DFT results

Calculations on SrB2S4 [I422] with r²SCAN+rVV10 yield a density of 2.93 g/cm³, an energy above competing phases of 8 meV/atom and a cohesive energy of 4.95 eV/atom.